Computed values

r²SCAN+D3(BJ) predicts that KAgO2 [No. 15] has a formation energy from the elements of -0.77 eV atom⁻¹.
DFT (PBEsol) gives Ru4NiPdAl4 [No. 38] ([001] axis strained uniaxially by -1%) a longest Al–neighbour distance in the first coordination sphere of 2.565 Å and an avg. transverse strain εT of 0.403 %.
OFR2 gives Mo3Rh [No. 194] (cell parameters taken from Ru3Rh) an electronic DOS in a window of about ±0.2 eV centered on the Fermi energy of 1.181 states/eV per atom.
r2SCAN meta-GGA gives CsPbInCl6 [No. 149] ([11-20] axis strained uniaxially by -1.6%) an energy relative to the unstrained structure of 0.209 meV/atom and a uniaxial stress σ (positive in tension) of -0.108 GPa.
DD-RSH-CAM gives SnHf4O9 [C2] a theoretical band gap of 5.75 eV.
MACE-MPA-0 (machine-learned potential) predicts that Ca2MgSe3 [No. 9] has a formation energy from the elements of -1.59 eV atom⁻¹.
MS-B86bl gives Lu3C2 [No. 164] a formation energy from the elements of -0.39 eV atom⁻¹.
HSE06 hybrid DFT predicts that RbNaS [No. 187] (remark: doubtful: it includes the strain energy of another functional's geometry) has a formation energy from the elements of -1.04 eV atom⁻¹.
optB86b-vdW gives In3Sc2Au2Zn [No. 115] an electronic DOS in a window of about ±0.2 eV centered on the Fermi energy of 0.435 states/eV per atom.
r2SCAN meta-GGA gives bismuth arsenate (BiAsO4) [No. 88] a minimum optical phonon frequency ω_min at the Γ point (imaginary modes negative) of 77.29 cm^-1.
PBEsol+SOC predicts that VMnIrNi [No. 47] (remark: doubtful) has an electronic DOS in a window of about ±0.2 eV centered on the Fermi energy of 0.954 states/eV per atom, a maximum atom-resolved spin moment of 2.470 μB and a largest single-atom μ_orb (magnitude) of 0.033 μB.
DFT (PBEsol) gives CuIrSnS4 [No. 74] a conduction-band effective mass of 0.43 m0.
PBEsol+DMFT gives BaPd2Sn2 [No. 12] ([100] axis strained uniaxially by +0.8%) a maximum dynamically screened moment of a d shell in the paramagnetic state of 0.013 μB, a largest instantaneous d-shell magnetic moment of 0.634 μB and a mass enhancement factor of 1.006.
OFR2 gives PdSiGe [No. 31] an electronic DOS in a window of about ±0.2 eV centered on the Fermi energy of 0.345 states/eV per atom.
r2SCAN meta-GGA gives zinc-blende SiGe [F-43m] (+1.5% biaxial strain in the (111) plane, other dimensions held) an average nearest-neighbour interatomic distance of 2.411 Å, a shortest Ge–X distance (X in the first shell) of 2.411 Å and a longest Ge–neighbour distance in the first coordination sphere of 2.429 Å.
r2SCAN meta-GGA predicts that ordered ZnSn0.5Ge0.5O3 [No. 146] has a minimum optical phonon frequency ω_min at the Γ point (imaginary modes negative) of 119.4 cm^-1.
HSE06 hybrid DFT gives CaPt3B [No. 99] a V/N of 15.7 A^3/atom.
HSE12s gives orthorhombic nickel germanide (-3% equibiaxial strain in (001)) (remark: without LO-TO splitting) a top zone-centre optical mode of 293 cm^-1.
SCAN+rVV10 predicts that CaHfN2 [No. 141] has a V/N of 12.7 A^3/atom.
r2SCAN meta-GGA predicts that Sr2CuO3 [Immm] (+2% uniaxial strain along [001]) has an electronic DOS in a window of about ±0.2 eV centered on the Fermi energy of 0.120 states/eV per atom, an energy relative to the unstrained structure of 3.031 meV/atom and a uniaxial stress σ (positive in tension) of 3.267 GPa.
r2SCAN meta-GGA gives Sc2Ag3 [I4/mmm] (at 7.5 GPa) an a-axis lattice constant of 3.418 Å, a cell length c of 15.31 Å, a density ρ of 7.681 g/cm^3, an average nearest-neighbour interatomic distance of 2.844 Å, a shortest Sc–X distance (X in the first shell) of 2.832 Å and a longest Sc–neighbour distance in the first coordination sphere of 3.418 Å.
r2SCAN meta-GGA predicts that TaRuC [No. 189] has a V/N of 11.7 A^3/atom.
DFT (PBEsol) gives La3Zn2Ge [No. 65] an electron-phonon resistivity at 300 K of 115.9 micro-ohm cm.
DFT (PBEsol) predicts that ordered Cd0.75Zn0.25Se [No. 215] has a V/N of 26.6 A^3/atom.
PBEsol+DMFT predicts that BaMo2O4 [Cmcm] has a maximum dynamically screened moment of a d shell in the paramagnetic state of 0.487 μB, a largest instantaneous d-shell magnetic moment of 1.703 μB and a mass enhancement factor of 2.180.
r2SCAN meta-GGA predicts that V5Co [No. 65] has a density ρ of 6.913 g/cm^3, an average nearest-neighbour interatomic distance of 2.496 Å, an a-axis lattice constant of 4.190 Å, a lattice constant b of 12.26 Å, a cell length c of 2.935 Å and an average distance from the Co site to its 14 nearest neighbors of 2.695 Å.
BEEF-vdW gives ordered La3As1.5P0.5 [No. 8] a theoretical band gap of 0.00 eV.
EAM (force field) gives CuAl5 [No. 12] a G_Hill of 36.13 GPa, an aggregate Young's modulus Y (VRH) of 96.21 GPa, a Poisson's ratio from the Hill-averaged bulk and shear moduli of 0.332, a longitudinal wave velocity of the polycrystalline aggregate of 6.439 km/s, a transverse elastic wave velocity in the polycrystal of 3.233 km/s and a Debye characteristic temperature from elastic data of 429.4 K.
HSE06 hybrid DFT predicts that ordered Ga0.25Al0.75P0.5Sb0.5 [No. 115] ([001] axis strained uniaxially by +2%) has a theoretical band gap of 1.44 eV.
r2SCAN meta-GGA gives ordered Hf0.5Zr0.5O2 [No. 119] a V/N of 14.1 A^3/atom.
SG4 gives Sc2HfIr3 [P2/m] a V/N of 16.6 A^3/atom.
DFT (PBEsol) predicts that Hf2MoNi [No. 123] has a formation energy from the elements of -0.26 eV atom⁻¹.